First-principles data

[MACE-MPA-0+D3(BJ) (machine-learned potential)] In2TeSe (R3m): bulk elastic modulus = 25 GPa
[optB88-vdW] Tl2CdZnF6 (P4/mmm), +2.4% biaxial strain in the (001) plane, other dimensions held: calculated energy band gap = 3.79 eV
[PBEsol] Ge4AsP3 (#107): bulk elastic modulus = 84 GPa
[optB88-vdW] Ru5PtAl6 (C2/m) (remark: doubtful: it includes the strain energy of another functional's geometry): mixing energy relative to RuAl and PtAl in the Pm-3m structure = -63.89 meV/atom